Crystal  Space group  Case  Method  Remark  Result
ZnSnSeTe  Amm2  -  MACE-MPA-0 (machine-learned potential)  doubtful: it includes the strain energy of another functional's geometry  ΔH_f -0.13 eV per atom
BaPd2S4  P21/m  +1.6% biaxial strain in the (001) plane  PET-OMat-S (machine-learned potential)  -  strain energy 2.687 meV atom⁻¹; mean in-plane stress σ_∥ (positive = tensile) 1.154 GPa
Ti₂PbN  R-3m  -  r²SCAN  -  ΔH_f -1.03 eV per atom
PtBr2  Pa-3  on the lattice of PdBr2  GGA-PBEsol  -  N(E) within ~0.4 eV of E_F 0.485 states/eV per atom; single-crystal elastic constant C11 77.62 GPa; single-crystal elastic constant C12 99.80 GPa; single-crystal elastic constant C44 10.41 GPa
MnGe₂  C2/m  -  HSEsol  -  N(E) within ~0.2 eV of E_F 0.192 states/eV per atom; spin polarization ratio near the Fermi energy -78.01 %; maximum spin magnetic moment on a single atom 1.448 μB
UPt₂Ge₂  I4/mmm  -  GGA-PBEsol  -  ΔH_f -0.42 eV per atom
Hg₄SeSTe₂  I-4  -  SevenNet-l3i5 (machine-learned potential)  without LO-TO splitting  highest phonon wavenumber at q = 0 (without LO–TO splitting) 210 1/cm
SrIn₂SnO₆  R-3  -  GGA-PBEsol  -  ΔH_f -1.97 eV per atom
CaYCu2Sn2  P-3m1  -  GGA-PBEsol  -  minimum optical phonon frequency ω_min at the Γ point (imaginary modes negative) -49.67 1/cm
CsRbCu₂H₄  F-43m  -  GGA-PBEsol  -  directional harmonic mean hole mass ⟨1/m_h*⟩⁻¹ 0.793 m₀
Sc₅IrIn₄  P4/mmm  -0.5% biaxial strain in the (001) plane  SCAN+rVV10  -  N(E) within ~0.2 eV of E_F 0.804 states/eV per atom
Fe₂PtPdNi₄  P4/mmm  -  PBEsol+SOC  -  N(E) within ~0.2 eV of E_F 0.807 states/eV per atom; maximum spin magnetic moment on a single atom 3.009 μB; largest orbital moment magnitude on any atom 0.075 μB
Ti3Ag3Au  Cmmm  -2.4% biaxial strain in the (010) plane, other dimensions held  GGA-PBEsol  -  magnetic moment per atom 0.07 μ_B/atom
Mg₂CdGeS₄  Cm  -  r2SCAN+rVV10  -  maximum distance from Ge to its first-shell neighbors 2.951 Å
Ta2CoAl3  R-3m  -  LAK  -  N(E) within ~0.2 eV of E_F 0.733 states/eV per atom
HfTi2Cr2N5  R3m  R3m order with 30% unlike pairs  MACE-MPA-0 (machine-learned potential)  not the ground state  aggregate shear-wave velocity V_S 3.860 km/s; Debye temperature (elastic) 603.0 K